Simulation summary

Task: estimate the GGA-PBEsol result for MoAu5 [P-62m] (+2% biaxial strain in the (0001) plane).
Answer: calculated band gap 0.00 eV

Q: What does r²SCAN give for Cd5HgS3Te3 [Cm] (+1.6% biaxial strain in the (001) plane)?
A: The calculated smallest direct gap is 0.708 eV.

Q: What does LDA give for C9H4ClN3S2 [P21/c]?
A: The hole mass (harmonic mean over directions) is 3.579 m_e.

Task: estimate the GGA-PBEsol result for Ni4SnSi3 [Cmm2] (on the lattice of Ni4GeSi3).
Answer: density of states within about 0.2 eV of the Fermi level 0.281 states/eV per atom

Q: What does GGA-PBEsol give for ScNi2Cd [Fm-3m]?
A: The density of states within about 0.2 eV of the Fermi level is 0.717 states/eV per atom, the mean Fermi velocity is 4.672 10⁵ m/s, the shear modulus (Hill average) is 36.03 GPa, the Young's modulus (Hill average) is 99.00 GPa, the elastic constant C11 is 147.7 GPa and the elastic constant C12 is 122.3 GPa.

Task: estimate the r²SCAN result for LiScHfCoCu2Al3 [Pm, monoclinic].
Answer: formation energy -0.32 eV/atom

Task: estimate the r²SCAN result for MnCuZn6 [P4/mmm] (+3% biaxial strain in the (001) plane).
Answer: net magnetic moment 0.44 μB/atom

Q: What does HSEsol give for Al3InS4F4 [P3m1, trigonal]?
A: The calculated band gap is 4.53 eV.